[DFT-PBEsol] hydroxylated α-cristobalite SiO2(101) (single silanols, 4.9 OH/nm²), band of the bend of OH bonded to Si (the 2nd highest in wavenumber of 3 such; one mode per cell) at the reacting site after the step O-H* + Si(nPr)(OMe)3 → O-Si(OMe)3* + C3H8, cell area 1.6 nm² (remark: such values missed their lab check in r2SCAN+rVV10; the product may have lower forms): harmonic wavenumber = 1025 cm-1
[r2SCAN on r2SCAN+rVV10 geometries] structurally distorted (100)-oriented cubic TaN with a bare surface, surface Ta atom (bonded to 5 N, and to O of the adsorbate; 0.1 Å below the adsorbate-free surface's top heavy atom; one of 4 alike) beside intact adsorbed RuO4, areal coverage of 0.65 per square nanometer (remark: the thin slab distorts; the surface is metastable, as it has a lower form; partly dissociated, with a bond stretched by over 18%; may be in another magnetic state; a bond of the surface opens): Bader charge of Ta (ground state) = 2.25 e, Bader charge of Ta (with the core hole, counting its charge) = 1.84 e
[DFT (r2SCAN)] monoclinic Ga2O3, Ga_i–C_O pair, lowest-energy configuration for each charge state (remark: not checked against measurements): relaxation volume (charge +3, Fermi level at the valence band top) = 20.9 Å³, relaxation volume (charge +3, Fermi level at the conduction band bottom) = 42.6 Å³, slope of the formation energy with tensile biaxial strain in the (001) plane (charge +3, Fermi level at the valence band top) = -433 meV/%, slope of the formation energy with tensile strain under uniaxial stress along [100] (charge +3, Fermi level at the valence band top) = -140 meV/%
[hybrid DFT (HSE06)] hexagonal La2O3 (space group P-3m1), V_O–Sr_La pair, charge 0, spin 1/2, on the O site with 6 La at a mean 2.73 Å, about Cs symmetry, nucleus: La with 6 O at 2.30 to 2.71 Å, 4.12 Å from the atom with the most spin, mean of 2 alike: net spin on the atom (in its Voronoi cell) = 0.118 electrons, net s spin on the atom (in its PAW sphere) = 0.003 electrons, net p spin on the atom (in its PAW sphere) = 0.009 electrons, net d spin on the atom (in its PAW sphere) = 0.014 electrons, net f spin on the atom (in its PAW sphere) = 0.005 electrons
[hybrid DFT (HSE06)] V_O with NH added, near the amorphous HfO2/amorphous InGa3Zn2O8 interface, 0.7 Å into the a-InGa3Zn2O8 from interface 1 (remark: one site in one model; the glass itself may hold the carrier; the passivant doesn't stay bonded at the defect; the defect moves or rebonds away from this site; includes a wider rearrangement of the stack; this method missed its lab check): transition level above valence band of amorphous InGa3Zn2O8 (+6/+5) = 2.14 eV
[DD-PBE0 on HSE06 geometries] alpha-Al2O3 (space group R-3c), Hf on Al's site next to a vacancy of O, charge 0, spin 1/2, about C1 symmetry, nucleus: O with 4 Al at 1.84 to 1.98 Å, 3.15 Å from the atom with the most spin: isotropic ¹⁷O hyperfine coupling a = -23.7 MHz, axial ¹⁷O hyperfine coupling b (A∥ = a + 2b) = -3.41 MHz, quadrupole coupling eQVzz/h of ¹⁷O = 2.14 MHz, net spin on the atom (in its Voronoi cell) = 0.029 electrons
[PBEsol on HSE06 geometries] GaP, V_Ga–N_P pair, charge -1, spin 1, about C3v symmetry, nucleus: Ga with 4 P at 2.36 to 2.39 Å, 2.36 Å from the atom with the most spin, mean of 6 alike: net spin on the atom (in its Voronoi cell) = 0.022 electrons
[DFT (r2SCAN)] Ti2AlN (space group No. 194), K-on-Ti substitution (remark: not checked against measurements): solution energy (against bulk K and bulk Ti) = 6.00 eV
[PBEsol on HSE06 geometries] InP, In_P defect, charge 0, spin 1, about C3v symmetry, nucleus: In with 3 P at 2.56 to 2.57 Å and 1 In at 2.65 Å, 2.65 Å from the atom with the most spin (remark: the isotropic part lacks core polarization): isotropic ¹¹⁵In hyperfine coupling a = -87.7 MHz, axial ¹¹⁵In hyperfine coupling b (A∥ = a + 2b) = -0.57 MHz
[DD-r2SCAN] monoclinic HfO2 (space group P21/c), In on Hf's site next to Lu on Hf's site, net spin 0 μB at charge 0 and 1 μB at charge -1 (remark: one charge is never the lowest (negative U); such values missed their lab check): vertical emission energy if radiative (electron capture at charge 0) = 0.34 eV
[harmonic transition-state theory on optB88-vdW//rev-vdW-DF2] Ir(acac)3* ⟶ Ir(CH3C(O)CC(CH3)O)(acac)2* + H* over Ir(111) at a precoverage of 3.7 CO nm⁻², 1.61 nm² cell, acac: acetylacetonate (remark: the same calculation in rev-vdW-DF2 missed its lab check on clean surfaces' barriers; any barrier to entering the layer is left out; may be too fast, as any rise to the separated fragments isn't counted): log10 of the reaction probability per collision from the gas (300 °C, if the layer doesn't block it) = -0.1
[DFT (r2SCAN)] GaN, Be_Ga–B_Ga pair, charge 0, Cs symmetry, local vibrational mode: the 8th highest of 11, in a phonon gap: share of the mode's kinetic energy (on an N 1.70 Å from the defect's Be) = 0.08, share of the mode's kinetic energy (on an N 1.67 Å from the defect's B) = 0.05
[hybrid DFT (HSE06)] Si, Te_Si–Pt_Si pair, lowest-energy configuration for each charge state: change in formation energy at a hydrostatic volume change of -1.5% (charge +2, Fermi level at the valence band top) = 104 meV, change in formation energy at a hydrostatic volume change of +1.5% (charge +2, Fermi level at the valence band top) = -102 meV, change in formation energy at -2% biaxial strain in the (001) plane in the most favourable orientation (charge +2, Fermi level at the valence band top) = 287 meV, change in formation energy at +2% biaxial strain in the (001) plane in the most favourable orientation (charge +2, Fermi level at the valence band top) = 103 meV, change in formation energy at -1% strain under uniaxial stress along [110] in the most favourable orientation (charge +2, Fermi level at the valence band top) = 124 meV, change in formation energy at +1% strain under uniaxial stress along [110] in the most favourable orientation (charge +2, Fermi level at the valence band top) = -30 meV
[HISS] germanium vacancy (V_Ge) near the interface of SiO2 with (110)-oriented Si0.75Ge0.25 biaxially strained to match silicon, 2.9 Å into the Si0.75Ge0.25 from interface 1, site bonded to 1 Ge + 3 Si, EF at the Si0.75Ge0.25 VBM, vs. Ge (remark: one site in one model; not checked against measurements): formation energy (charge -1) = 4.76 eV, formation energy (charge -2) = 5.88 eV
[r2SCAN+rVV10//rev-vdW-DF2] atomic O adsorbed on Mo(321) precovered with 10.8 F per nm², 1.11 nm² cell (remark: the same calculation in rev-vdW-DF2 missed its lab check on clean surfaces): formation energy (against H2O(g) and H2(g)) = -1.31 eV, change in adsorption energy from the clean surface (positive if weaker) = 0.64 eV
[r2SCAN+rVV10//rev-vdW-DF2] Ti(CH3)Cl3 adsorbate on Al-terminated Al3Ti(110) bearing 17.1 H atoms nm⁻², surface cell area 1.4 nm² (remark: the same calculation in rev-vdW-DF2 missed its lab check on clean surfaces; the search may have missed a lower arrangement of the layer; it binds differently on the clean surface): change in adsorption energy from the clean surface (positive if weaker) = 1.25 eV
[ωB97M-V/SMD//B3LYP-D4 with 12 explicit outer waters] [Ir(C5H7O2)(H2O)4]²⁺ dissolved in water, octahedral, singlet, ligand bound by 2 carbonyl O; ligand, in any protonation state: acetylacetonate: total intrinsic atomic orbital charge on the outer waters = 0.61 e
[DFT (r2SCAN)] indium zinc oxide (amorphous, 2 In per 1 Zn), In atom (bonded to 6 O; to 5 O without the defect; 2.95 Å from the defect) at an O vacancy (charge +2; the missing O was bonded to 3 In; nearest metals In at 1.9 Å, In at 2.2 Å, In at 2.5 Å, In at 3.0 Å and In at 3.2 Å) (remark: not checked against measurements; a learned potential made the glass; without the cell's charged background, about 0.2 eV higher per unit of positive charge; with the core hole its sign may differ): initial-state In 1s binding-energy shift (relative to its element's mean in the defect-free film) = -0.07 eV, initial-state In 1s binding-energy shift (relative to the same atom without the defect) = -0.10 eV
[ωB97M-V/C-PCM//B3LYP-D4] H3PO4-assisted Si-Ge hydrolysis step in aqueous etching of SiGe (modeled by the SiH(GeH3)(OH)-GeH3 cluster), 3 extra explicit H2O, [etchant] = 1 M, direct route, no adduct (remark: this method missed its lab check; the change with temperature is unreliable; ωB97M-V's barriers for Ge and SiGe are far above those from measured etch rates): log10 of the Eyring rate per bond in s⁻¹ (80 °C, 1 mol/L of etchant) = -3.9, log10 of the Eyring rate per bond in s⁻¹ (160 °C, 1 mol/L of etchant) = -2.8
[RPBE ΔSCF on r2SCAN+rVV10 geometries] Ru(0001), with a quarter layer of O in hcp hollows (2×2), Ru atom (bonded to H and 5 C, and to O and 3 Ru of the surface) of intact adsorbed (benzene)(1,3-cyclohexadiene)ruthenium, coverage 0.99 per nm² (remark: not checked against measurements; partly dissociated, with a bond stretched by over 18%; at best metastable, as a reacted form is lower; less sure for a transition metal in a compound): core-level Ru 3d5/2 binding-energy shift (relative to Ru bonded to 10 C in gaseous Ru(C6H6)(chd), after adding the adsorbate-free surface's work function) = -0.58 eV
[r2SCAN with semicore states] indium gallium oxide (amorphous, 3 In per 1 Ga), In atom (bonded to 6 O at 2.03 to 2.51 Å), pristine structure from quench run 7 (remark: such values missed their lab check, which had only other elements; a learned potential made the glass; the sign means little, as η is near 1): quadrupole coupling C_Q of ¹¹⁵In = -362 MHz
[LAK on r2SCAN geometries] indium zinc oxide (amorphous, 1 In per 2 Zn), O atom (bonded to 2 In and 2 Zn; 3.08 Å from the defect) at an O vacancy with one H 2.9 Å away (charge -1; as H on metal; the missing O was bonded to 4 Zn; the metals nearest to the vacant site are Zn at 1.5 Å, Zn at 1.6 Å, Zn at 1.8 Å, Zn at 2.3 Å and Zn at 3.2 Å) (remark: such values missed their lab check; a learned potential made the glass; it may ionize in a larger cell; metals trap two of the electrons, and in HSE06 such forms are almost never as stable as charge +1; the sign means little, as η is near 1): quadrupole coupling C_Q of ¹⁷O = 2.00 MHz
[harmonic transition-state theory on r2SCAN+rVV10//rev-vdW-DF2] dissociation of adsorbed N(CH3)2 into adsorbed CH3NCH2 and H on the N-covered, Si-terminated NbSi2(10-12) surface (5.9 N nm⁻²), surface cell area 1.53 nm² (remark: the same calculation in rev-vdW-DF2 missed its lab check on clean surfaces' barriers; the surface itself rearranges; the layer has a lower arrangement that the search missed; the barrier may be too low, as DFT didn't follow the whole path): log10 of the forward rate constant in s⁻¹ (200 °C) = -0.6, log10 of the forward rate constant in s⁻¹ (300 °C) = 1.9, log10 of the forward rate constant in s⁻¹ (400 °C) = 3.6
[ωB97M-V//ωB97X-D3(BJ)] reactant complex of the gas-phase protolysis Ta((CH3)3CN)(N(CH3)2)3 + CH3OH → Ta((CH3)3CN)(N(CH3)2)2(CH3O) + HN(CH3)2, calculated as a singlet (remark: not checked against measurements): enthalpy at 298 K relative to the separated reactants = -28.1 kJ/mol